According to r2SCAN, Fr2ZnF5 (space group P4/mmm, tetragonal) (-1% uniaxial strain along [110]) has a lattice constant a of 6.567 angstrom, a unit-cell edge length c of 4.191 angstrom, a D_calc of 5.571 g/cm3, a mean nearest-neighbour distance of 2.231 angstrom, a smallest first-neighbour distance of francium of 3.146 angstrom and a longest Fr bond length in the first coordination shell of 3.284 angstrom. According to PBEsol, VMnGa (space group I4mm, tetragonal) (+1.5% uniaxial strain along [001], other dimensions held) has a D(E) averaged from about 0.2 eV below to about 0.2 eV above E_F of 1.051 states/eV per atom, a mean magnitude of the group velocity on the Fermi surface of 2.077 10⁵ m/s, an elastic strain energy of 2.389 meV per atom and a uniaxial stress (tension positive) of 4.034 GPa. At the r2SCAN level, VPtSi (space group P6_3/mmc, hexagonal) shows a formation enthalpy of -0.65 eV atom⁻¹. At the PBEsol+SOC level, MgYCu4 (space group F-43m, cubic) (on the lattice of MgYCo4) shows a D(E) averaged from about 0.2 eV below to about 0.2 eV above E_F of 0.455 states/eV per atom. At the HSE06 level, ordered Sn0.5Ge0.5InN2 (space group I-42m, tetragonal) (remark: without LO-TO splitting) shows an ω_max(Γ) of 691 cm-1. At the HSE12s level, Ta2V3 (space group Fmmm, orthorhombic) (remark: without LO-TO splitting) shows an ω_max(Γ) of 289 cm-1. According to r2SCAN, La3Tl2Zn (space group P-3m1, trigonal) has an atomic volume of 30.1 Å³ per atom. According to r2SCAN0, LiScTe2 (space group P-3m1, trigonal) has a calculated direct band gap of 3.016 eV. According to SCAN, zinc-blende GaN (space group F-43m) (-0.8% biaxial strain in the (001) plane) has a calculated direct band gap of 2.250 eV. As measured, unstrained GaN (zincblende, F-43m) has a band gap of 3.3 eV (0 K, direct). At the vdW-DF-C09 level, ZrAuZn4 (space group P6/mmm, hexagonal) shows a formation enthalpy of -0.30 eV atom⁻¹. At the OFR2 level, SrTiSb (space group I4/mmm) (+1% biaxial strain in the (110) plane) shows an atomic volume of 27.4 Å³ per atom. According to HISS+SOC, Ta3P5 (space group Cmcm, orthorhombic) (-1.5% biaxial strain in the (010) plane) has a calculated band-gap energy of 0.00 eV. At the BEEF-vdW level, MgYNO (space group Pmc2_1, orthorhombic) shows an atomic volume of 14.8 Å³ per atom. According to r2SCAN, K2TlInI4 (space group P2/m, monoclinic) has a ⟨d⟩ from the K site to its 6 NNs of 3.536 angstrom. According to HISS, WRu3Al2 (space group P4/mmm, tetragonal) has a D(E) averaged from about 0.2 eV below to about 0.2 eV above E_F of 0.241 states/eV per atom, a Hill shear modulus of 142.4 GPa, a Young's modulus E in the Hill approximation of 361.6 GPa, an elastic constant C11 of 420.2 GPa, an elastic constant C12 of 180.4 GPa and an elastic constant C13 of 170.2 GPa. According to PET-OMat-S (machine-learned potential), CaZnGa3 (space group I-4m2, tetragonal) has a formation enthalpy of -0.37 eV atom⁻¹.